DFT results

Crystal & Space group & System & experiment & Method & Theoretical band gap E_g [eV] \\
\hline
TiRh2 & - & (010) slab, roughly 8 angstroms thick & - & HSE06 & 0.0 \\
Y2Sc4As3Te3 & P-1, no. 2 & - & - & HSE06 & 0.0 \\
CaO2 & Pna2_1, no. 33 & (100) slab, 7.0 Å thick film & - & r²SCAN & 3.3 \\
CaSnF6 & Fm-3m & - & - & HSE06 & 8.0 \\
GaAl4P2As3 & I-4m2, no. 119 & (100) slab, 4.0 Å thick film & - & PBEsol & 1.9 \\
NaCuC2 & P4/mmm & (110) surface, 7.9 Å film & - & HISS & 2.9 \\
CaYPt4Sn2 & P-6m2, no. 187 & (11-20) slab, 4.5 Å thick film & - & HSE06 & 0.0 \\
NiTi & P21/m & (001) surface, 9.3 Å film & bulk NiTi (martensite, P21/m): band gap = 0 eV (metallic, no gap) & LDA & 0.0 \\
Mn5Fe7Co2Ge2 & Pm, no. 6 & - & - & HSE06 & 0.0 \\
ScGa2AlN4 & Ama2, no. 40 & - & - & WC & 2.9 \\
Hf2InN & R3m, no. 160 & (11-20) slab, 8.0 Å thick film & - & HSE06 & 0.0 \\
CaZnIn4 & - & (110) slab, approximately 13 Å thick, indexed in the ordered unit cell, with Li on the outermost Ca sites & - & HSE06 & 0.0 \\
TiNiP & Pnma, no. 62 & (001) slab, 6.9 Å thick film & - & HSE06 & 0.0 \\
LiCaCoH6 & F-43m, no. 216 & (110) slab, 7.1 Å thick film & - & vdW-DF-C09 & 1.8 \\
NbMoSi & Pnma, no. 62 & (001) slab, 8.0 Å thick film & - & HSE06 & 0.0 \\
AlY & Pm-3m, no. 221 & (110) slab, 15.1 Å thick film & - & r²SCAN & 0.0 \\